Computed values

According to v2-sregTM, V$_4$AlGa$_5$ (P1) has a density of states within about 0.4 eV of the Fermi level of 0.473 states/eV per atom.
At the r²SCAN level, In$_5$NAs$_4$ (Imm2) shows a density of states within about 0.4 eV of the Fermi level of 0.039 states/eV per atom.
According to HSE, Ag substituting for Hg (Ag$_{Hg}$) in Cu$_2$HgSnS$_2$Te$_2$ (Fmm2) (1/4 substitution) has a density of states within about 0.4 eV of the Fermi level of 0.195 states/eV per atom.
At the GGA-PBEsol level, In substituting for Nb (In$_{Nb}$) in FeNbF$_6$ (Fm$\bar{3}$m) (1/4 substitution) shows a density of states within about 0.4 eV of the Fermi level of 0.485 states/eV per atom, a spin polarisation near the Fermi level of -97.66 %, a net spin moment of the cell of 14 μB and a largest spin moment on one atom of 3.525 μB.
At the r2SCAN+D3(BJ) level, BaPt$_2$Cd$_4$ (P4$_2$/mnm) shows a density of states within about 0.4 eV of the Fermi level of 0.346 states/eV per atom.
At the r2SCAN+SOC level, a neutral Sc vacancy in ScHfGa6 (P4/mmm) (32-atom cell) shows a density of states within about 0.4 eV of the Fermi level of 0.330 states/eV per atom.
According to HSEsol, La substituting for Ba (La$_{Ba}$) in BaAg$_2$Sn$_2$ (I4/mmm) (1/5 substitution) has a density of states within about 0.4 eV of the Fermi level of 0.312 states/eV per atom.
At the GGA-PBEsol level, AgPd$_{11}$Cu$_4$B$_2$ (Pm) (near configuration) (remark: doubtful: the cell isn't fully relaxed) shows a density of states within about 0.4 eV of the Fermi level of 0.538 states/eV per atom and an interaction energy of the pair (negative for attraction) of 0.040 eV.
At the HSEsol level, Ag3CuCo2Sn2 (R-3m) shows a density of states within about 0.4 eV of the Fermi level of 0.234 states/eV per atom.
According to MS0, neutral antisite Pt on the Ge sublattice (Pt$_{Ge}$) in NbPtGe (P$\bar{6}$m2) (36-atom supercell) has a density of states within about 0.4 eV of the Fermi level of 0.604 states/eV per atom.
At the r2SCAN+D3(BJ) level, S substituting for Se (site 2 of 3) in Pd3NiSe8 (C2/m) (1 in 24) shows a density of states within about 0.4 eV of the Fermi level of 0.384 states/eV per atom.
At the r²SCAN level, La8Ag2Al (C2/m) shows a density of states within about 0.4 eV of the Fermi level of 1.006 states/eV per atom.
At the r2SCAN+rVV10 level, Hf substituting for Ca (Hf$_{Ca}$) in Ca$_2$Pd$_2$Si (Fdd2) (1/12 substitution) shows a density of states within about 0.4 eV of the Fermi level of 0.467 states/eV per atom.
At the optB86b-vdW level, Ti substituting for Hf (Ti$_{Hf}$) in HfCoAl$_2$ (P4/mmm) (1/8 substitution) shows a density of states within about 0.4 eV of the Fermi level of 0.681 states/eV per atom, a spin polarisation near the Fermi level of -2.26 % and a largest spin moment on one atom of 0.377 μB.
According to HSE, V$_2$Ir$_3$Zn (P4/mmm) has a density of states within about 0.4 eV of the Fermi level of 0.642 states/eV per atom.
According to HSEsol, LaV2Si2C (P4/mmm) has a density of states within about 0.4 eV of the Fermi level of 0.393 states/eV per atom.
At the HSE level, a neutral missing Ta atom (Va$_{Ta}$) (site 2 of 3) in VTa$_3$NbC$_5$ (R3m) (40-atom supercell) shows a density of states within about 0.4 eV of the Fermi level of 0.252 states/eV per atom.
At the r²SCAN level, TiCu2Al (Fm-3m) shows a density of states within about 0.4 eV of the Fermi level of 0.422 states/eV per atom.
According to r2SCAN+SOC, As substituting for Nb in Nb3Te (Pm-3n) (4.17% As) has a density of states within about 0.4 eV of the Fermi level of 0.521 states/eV per atom.
According to DFT-LDA, C substituting for O (site 3 of 4) in La4Al3O10 (I4/mmm) (10% C) has a density of states within about 0.4 eV of the Fermi level of 0.178 states/eV per atom.
According to HISS, Cl substituting for Se (Cl$_{Se}$) (site 1 of 2) in Y$_4$ZnSe$_3$ (I4/mmm) (1/12 substitution) has a density of states within about 0.4 eV of the Fermi level of 0.319 states/eV per atom.
At the HSE12s level, Zr substituting for Ca (Zr$_{Ca}$) in Ca$_6$Ag$_{16}$N (Im$\bar{3}$m) (1/12 substitution) shows a density of states within about 0.4 eV of the Fermi level of 0.353 states/eV per atom.
At the vdW-DF2 level, trigonal La₆Sb₂AsBr₆ (P3̄1m) shows a density of states within about 0.4 eV of the Fermi level of 0.487 states/eV per atom.
At the BEEF-vdW level, W$_2$RhCo (I4/mmm) shows a density of states within about 0.4 eV of the Fermi level of 0.625 states/eV per atom.